DFT results

[r2SCAN] rhombohedral RhZnF6 [R-3], (0001) in-plane biaxial strain of +0.8% (remark: without LO-TO splitting): maximum zone-center phonon frequency (no LO-TO splitting) = 613 cm^-1
[SOGGA11] LiAu2SbS4 [I-4]: volume = 24.2 Å^3/atom
[r2SCAN+D4] Sr2OPo [P4/nmm]: volume = 28.0 Å^3/atom
[HSE06] Cu2Ag [P4/nmm] (remark: without LO-TO splitting): maximum zone-center phonon frequency (no LO-TO splitting) = 215 cm^-1
[PET-OMAD-S (machine-learned potential)] L12 InPt3, (111) plane strained biaxially by +1.6%, remaining dimensions unchanged (remark: without LO-TO splitting): maximum zone-center phonon frequency (no LO-TO splitting) = 172 cm^-1
[r2SCAN+rVV10] φ-In2Ag [I4/mcm]: calculated electronic band gap = 0.00 eV [observed: band gap = 0 eV (C16, a metal, no gap)]
[HSE06] Ag4Ni [C2/m] (remark: doubtful): net spin moment = 0.20 μ_B/atom
[HSE06] orthorhombic LuO3 [Cmcm], (001) in-plane biaxial strain of +2%: volume = 12.0 Å^3/atom
[r2SCAN] orthorhombic PdWNbZr [Immm], -1% axial strain in the [010] direction: longest Pd bond length in the first coordination shell = 3.427 Å, average transverse strain = 0.341 %
[r2SCAN+D3(BJ)-ATM] Cs4AuAgAs2 [C2/m]: formation enthalpy = -0.56 eV atom⁻¹
[EAM (force field)] cubic PtWTaTi [F-43m]: polycrystalline longitudinal elastic wave velocity v_l = 4.373 km s⁻¹, transverse elastic wave velocity in the polycrystal = 2.033 km s⁻¹, θ_D from elastic constants = 264.4 K
[r2SCAN] cubic CuCo [Pm-3m] (remark: without LO-TO splitting): maximum zone-center phonon frequency (no LO-TO splitting) = 273 cm^-1
[PET-MAD-S 1.6 (machine-learned potential)] orthorhombic ordered Hf1.5Zr0.5Si [Fmm2]: highest zone-center phonon frequency of the computed cell = 322.3 cm^-1, mixing enthalpy with respect to I4/mcm Hf2Si and I4/mcm Zr2Si = 0.519 meV atom⁻¹
[AM05] orthorhombic AlInPSb [Pmm2]: calculated electronic band gap = 0.34 eV
[HSE06] hexagonal niobium diboride [P63/mmc]: calculated electronic band gap = 0.00 eV [observed: NbB2 (phase not stated): band gap = 0 eV (metallic, no gap)]
[r2SCAN] L12 Ni3Cr, +1% axial strain in the [001] direction: net spin moment = 0.55 μ_B/atom
[MS-B86bl] rhombohedral ScCsSSe [R3m]: volume = 28.7 Å^3/atom
[PET-OMat-S (machine-learned potential)] rhombohedral ZnLuPO [R-3m]: wavenumber of the lowest-lying optical phonon at the Brillouin zone centre (negative if imaginary) = 80.43 cm^-1, average lattice thermal conductivity at 300 K = 4.138 W/m-K, lattice thermal conductivity perpendicular to the c axis at 300 K = 5.010 W/m-K, c-axis κ_lat at 300 K = 2.394 W/m-K, isotopically pure lattice thermal conductivity κ_pure at 300 K, averaged over x, y and z = 4.189 W/m-K
[HSE06] tetragonal GaRhNa [P4/nmm]: single-crystal elastic constant C33 = 35.98 GPa, single-crystal elastic constant C44 = 5.25 GPa, ν_VRH = 0.285
[WC] orthorhombic Cu3SbTe2S2 [Cmm2] (remark: doubtful: it relaxed to a cell whose proportions differ from the given one's by over 8%): formation enthalpy = -0.02 eV atom⁻¹
[HSE06] hexagonal rhodium metal [P63/mmc], (0001) in-plane biaxial strain of -1%: density of states within about 0.2 eV of the Fermi energy = 1.083 states/eV per atom, average Fermi velocity = 4.862 10⁵ m/s
[LDA] triclinic CuSc3O6 [P-1], (010) in-plane biaxial strain of -1.5%: strain energy = 5.485 meV atom⁻¹, average in-plane stress (tensile positive) = -5.724 GPa
[LDA] tetragonal tripotassium vanadate [I-42m], (001) in-plane biaxial strain of +1%: calculated minimum vertical band gap = 3.565 eV
[PBEsol] SnGe3Si6 [I-4m2]: volume = 22.0 Å^3/atom